Calculated properties

Task: estimate the PET-MAD-S 1.6 (machine-learned potential) result for FrAg3S2 [P-3m1] (remark: doubtful: it relaxed to a cell whose proportions differ from the given one's by over 8%).
Answer: frequency of the lowest Γ-point optical mode (negative values denote imaginary frequencies) 42.95 cm-1

Q: What does DFT (PBEsol) give for PbCdSn2Sb4 [I-4] (-0.8% biaxial strain in the (001) plane)?
A: The frequency of the lowest Γ-point optical mode (negative values denote imaginary frequencies) is 14.86 cm-1.

Q: What does MACE-MPA-0 (machine-learned potential) give for CsNaMoCl<sub>6</sub> [P312]?
A: The frequency of the lowest Γ-point optical mode (negative values denote imaginary frequencies) is 16.36 cm-1.

Task: estimate the DFT (r2SCAN) result for CsSrH<sub>2</sub>F [P4/mmm] (at 1.5 GPa).
Answer: frequency of the lowest Γ-point optical mode (negative values denote imaginary frequencies) 55.47 cm-1, ⟨ε<sub>∞</sub>⟩ 2.811, static refractive index n(0) averaged over directions 1.677 and n<sub>e</sub> − n<sub>o</sub> -0.007

Task: estimate the DFT (PBEsol) result for Hf<sub>2</sub>ZnCd [P4/mmm].
Answer: frequency of the lowest Γ-point optical mode (negative values denote imaginary frequencies) 82.60 cm-1, ρ<sub>ab</sub> (phonon-limited, 300 K) 20.77 μΩ·cm, phonon-induced electrical resistivity in the c direction at 300 K 36.08 μΩ·cm, electron-phonon coupling parameter 0.442 and electronic mean free path ℓ at 300 K 5.500 nm

Task: estimate the PET-MAD-S 1.6 (machine-learned potential) result for SrHgSn [P63mc] (+2% uniaxial strain along [0001], other dimensions held).
Answer: frequency of the lowest Γ-point optical mode (negative values denote imaginary frequencies) 47.06 cm-1

Task: estimate the hybrid DFT (HSE06) result for CsKGeCl<sub>6</sub> [F-43m].
Answer: frequency of the lowest Γ-point optical mode (negative values denote imaginary frequencies) 33.36 cm-1

Q: What does DFT (PBEsol) give for AgCuCdSnSe<sub>4</sub> [I-4]?
A: The frequency of the lowest Γ-point optical mode (negative values denote imaginary frequencies) is 34.03 cm-1.

Task: estimate the DFT (r2SCAN) result for MgPd<sub>3</sub>Ag<sub>2</sub> [P-3m1].
Answer: frequency of the lowest Γ-point optical mode (negative values denote imaginary frequencies) 86.54 cm-1

Task: estimate the HISS result for HfCuGe [P6<sub>3</sub>/mmc].
Answer: frequency of the lowest Γ-point optical mode (negative values denote imaginary frequencies) 67.32 cm-1

Task: estimate the DFT (PBEsol) result for double perovskite LiLa<sub>2</sub>NbO<sub>6</sub> (+1% equibiaxial strain in (001)).
Answer: frequency of the lowest Γ-point optical mode (negative values denote imaginary frequencies) 62.41 cm-1, ⟨ε<sub>∞</sub>⟩ 5.003 and static refractive index n(0) averaged over directions 2.237

Task: estimate the DFT (PBEsol) result for B20 CoSi [P213] (+1.2% uniaxial strain along [110]).
Answer: frequency of the lowest Γ-point optical mode (negative values denote imaginary frequencies) 196.2 cm-1

Q: What does MACE-MPA-0 (machine-learned potential) give for Ca<sub>2</sub>NiPtIn<sub>4</sub> [Amm2]?
A: The frequency of the lowest Γ-point optical mode (negative values denote imaginary frequencies) is 63.80 cm-1.

Task: estimate the DFT (PBEsol) result for Ni<sub>2</sub>Al [Fd-3m] (in the unit cell of Ni<sub>2</sub>In).
Answer: frequency of the lowest Γ-point optical mode (negative values denote imaginary frequencies) -50.30 cm-1

Task: estimate the DFT (PBEsol) result for Mg3HgTe4 [P-43m] (+1.5% uniaxial strain along [001]).
Answer: frequency of the lowest Γ-point optical mode (negative values denote imaginary frequencies) 30.54 cm-1

Q: What does WC give for Sr<sub>2</sub>AuAl [R3m]?
A: The frequency of the lowest Γ-point optical mode (negative values denote imaginary frequencies) is 78.14 cm-1.